| crystal | space group | system | method | Pb–O nearest-neighbour bond length for charge +1 [Å] | Pb off-site displacement, q = +1 [Å] | Pb–O nearest-neighbour bond length for charge -2 [Å] | Pb off-site displacement, q = -2 [Å] |
|---|---|---|---|---|---|---|---|
| alpha-quartz GeO2 | P3121 | Pb on Ge's site | r²SCAN | 1.98 | 0.59 | 2.21 | 0.72 |